## dissociation of adsorbed COH into adsorbed CO and H on Ru(10-15)
rev-vdW-DF2 results
O-H distance in the transition state (breaking bond): 1.26 Å
magnitude of the transition state's imaginary frequency (rigid slab): 1336 cm-1
net Bader charge on the adsorbate in the transition state: -0.56 e
zero-point correction to the forward barrier: -0.17 eV

## Si3N4 on Si(001), model's 3 Si atoms bonded to three Si and one N in the Si in a stack
PBEsol on HSE06 geometries results
remark: atoms' shifts narrowly missed their lab check; one small model of the interface; the frozen core made Si's shifts 12% too large in test molecules
mean initial-state Si 2p binding-energy shift (relative to the mean line inside the Si): 0.26 eV
lowest initial-state Si 2p binding-energy shift (relative to the mean line inside the Si): 0.03 eV
highest initial-state Si 2p binding-energy shift (relative to the mean line inside the Si): 0.52 eV